- As4S3 in P21/m, scheme: MBD, parts: molecules: HSE06 without dispersion (on r2SCAN+rVV10's structures) lattice energy E_latt at the HSE06 level with no dispersion term 0.1 kJ/mol